First-principles data

r²SCAN run on In2SiGeO7 in P21 (remark: doubtful: the cell and its end members may not have kept one structure) finished: energy of mixing from In2Si2O7 and In2Ge2O7 in the P21/c structure = 5.462 meV/atom